formula & space group & method & formation energy [eV per atom] \\
\hline
Sc$_2$BC$_2$ & I4/mmm, No. 139 & r2SCAN & -0.7 \\